Calculated properties

1. SrCo(TeO3)2 (P21): r2SCAN+U formation energy -1.7 eV/atom
2. La2SnTe3 (P2_1/m, #11): HSEsol formation energy -1.5 eV/atom
3. wurtzite lithium bromide: GGA-PBE formation energy -1.6 eV/atom [measured: LiBr (Fm-3m): formation enthalpy = -83.7 kcal/mol (single crystal, 298 K)]
4. Rb2TlScF6 (Fm-3m, #225): r2SCAN0 formation energy -3.4 eV/atom
5. Cs2HfF6 (caesium hexafluorohafnate) (P-3m1, #164): r2SCAN+rVV10 formation energy -3.8 eV/atom
6. Fe3SnSb2 (Cmmm): GGA-PBEsol formation energy 0.0 eV/atom
7. Rb2FeI4 (P-1): r2SCAN+U formation energy -1.2 eV/atom
8. Al6C3N2 (R-3m, #166): r2SCAN meta-GGA formation energy -0.7 eV/atom
9. Cs2CrTiCl6 (C2/m, #12): r2SCAN+U formation energy -1.9 eV/atom
10. Cr2F5 (dichromium pentafluoride) (C2/c, #15): GGA-PBE formation energy -2.5 eV/atom
11. Rb2AgAuCl6 (C2/m, #12): r2SCAN+rVV10 formation energy -1.3 eV/atom
12. VP2O7 (I212121): r2SCAN+U formation energy -2.4 eV/atom
13. MnP2O7 (C2/m, #12): r2SCAN+U formation energy -2.2 eV/atom
14. YFe2H6 (F-43m, #216): r2SCAN meta-GGA formation energy -0.2 eV/atom
15. BaThPb2 (Fm-3m, #225): r2SCAN+rVV10 formation energy -0.3 eV/atom
16. Rh3PdAl3 (R-3, #148): r2SCAN meta-GGA formation energy -1.0 eV/atom
17. HfNCl (R-3m): r2SCAN+D4 formation energy -2.2 eV/atom
18. Ru2VSi (Fm-3m): GGA-PBE formation energy -0.6 eV/atom
19. Li2Ni3CuSi2 (P-4m2, #115): r2SCAN meta-GGA formation energy -0.4 eV/atom
20. Ti6InPb (Fm-3m, #225), spin polarization neglected: r2SCAN meta-GGA formation energy -0.1 eV/atom
21. La4Fe3O12 (R-3, #148): r2SCAN meta-GGA formation energy -2.7 eV/atom
22. Li2BaGeS4 (I-42m, #121): r2SCAN meta-GGA formation energy -1.5 eV/atom
23. MnCl2 (R-3m): GGA-PBE formation energy -1.1 eV/atom [measured: formation enthalpy = -481.3 kJ/mol, or -1.663 eV/atom (298 K)]
24. Ba2Be2Al2O7 (R-3m, #166): GGA-PBE formation energy -2.8 eV/atom